First-principles data

Compound	Space group	System	Theory	Remark	Energy of substitution [eV]
ordered W0.6Mo0.4S1.4Se0.6	Cm	P_S defect (site 5 of 7), sublattice concentration 1/14	optB88-vdW	doubtful: it includes the strain energy of another functional's geometry	1.83